Task: estimate the TASK result for interstitial O near the interface of SiO2 on Si0.75Ge0.25(110) strained to Si (3.3 Å into the amorphous SiO2 from interface 1, bonded to 2 Si at charge 0, bonded to 2 Si at charge -2) (remark: one site in one model; one charge is only metastable; its rebonding leaves an atom further out short of a bond; not converged with the cell's size; the same calculation in HSE06 missed its lab check).
Answer: ε(-1/-2) − E_VBM, Si0.75Ge0.25 0.87 eV